Formula; Space group; Theory; Electron effective mass [m_e]
Al4 As3 P1; P-43m; rSCAN; 0.31
Zn3HgCd4Te8; C2; PBEsol+D3(BJ); 0.06
Be3ZnSTeSe2; Cm; PBEsol+D3(BJ)+U; 0.32
TiSn2SiO8; P3m1; DFT (PBE); 0.68
In2Al3As3P2; Imm2; PBE+D3; 0.33
As1 Br5 Mg4; P-62m; DFT (PBEsol); 0.24
ZnSiN2; R3m; DFT (PBE); 0.23
Mg2 Se3 Te1 Zn2; R3m; DFT (PBEsol); 0.11